First-principles data

the study of a defect (r2SCAN, against HSE06's band edges) run on Ca2MgO3 (space group P-3m1), O vacancy (V_{O}) finished: mid-gap formation energy of an O vacancy at the oxygen-poor limit = 0.10 eV
the study of a defect (r2SCAN, against HSE06's band edges) run on ordered In0.5Ga1.5O3 (space group P-1), O vacancy (V_{O}) finished: mid-gap formation energy of an O vacancy at the oxygen-poor limit = -0.11 eV